Simulation summary

Compound	Functional	Remark	Ea from the adsorbed reactant [eV]
the reaction BF2* → BF* + F* on Ir(100)	rev-vdW-DF2	this method missed its lab check	0.79